DFT results

r²SCAN gives NbV4Ir in F-43m (on the lattice of NbV4Co) a mean distance to the nearest neighbour of 2.601 Å and a mean distance from the Ir site to its 16 nearest neighbours of 2.919 Å.
rev-vdW-DF2 gives As<sub>2</sub>S<sub>2</sub>Se in R3m (in the Sb<sub>2</sub>S<sub>2</sub>Se lattice) a mean distance to the nearest neighbour of 2.680 Å and a mean distance from the As site to its 6 nearest neighbours of 2.725 Å.
GGA-PBEsol gives Fe<sub>2</sub>Co<sub>7</sub>Pt<sub>3</sub> in Cm (in the Fe<sub>2</sub>Co<sub>7</sub>Ni<sub>3</sub> lattice) a mean distance to the nearest neighbour of 2.356 Å and a mean distance from the Pt site to its 12 nearest neighbours of 2.518 Å.
r²SCAN predicts that Ti<sub>8</sub>AgAuAl<sub>6</sub> in I4/mmm (in the Ti<sub>8</sub>AgAuGa<sub>6</sub> lattice) has a mean distance to the nearest neighbour of 2.791 Å and a mean distance from the Al site to its 12 nearest neighbours of 2.803 Å.
HSE gives K<sub>4</sub>NiPdSe<sub>4</sub> in C2/m (in the K<sub>4</sub>NiPdTe<sub>4</sub> lattice) a mean distance to the nearest neighbour of 2.883 Å and a mean distance from the Se site to its 2 nearest neighbours of 2.511 Å.
r²SCAN gives orthorhombic RhGe ([010], [001] shear strain component = +0.75%) a mean distance to the nearest neighbour of 2.475 Å, a shortest distance from Rh to its first shell of neighbours of 2.475 Å and a longest distance from Rh to its first shell of neighbours of 2.556 Å.
r²SCAN gives SrAu<sub>2</sub>B<sub>2</sub> in Fddd (in the SrIr<sub>2</sub>B<sub>2</sub> lattice) a mean distance to the nearest neighbour of 2.131 Å and a mean distance from the Au site to its 4 nearest neighbours of 2.259 Å.
r²SCAN predicts that Sn<sub>2</sub>Si<sub>4</sub>GeC in Pm ([001], [010] shear strain component = +3.38%) has a mean distance to the nearest neighbour of 2.202 Å, a shortest distance from Sn to its first shell of neighbours of 2.324 Å and a longest distance from Sn to its first shell of neighbours of 2.734 Å.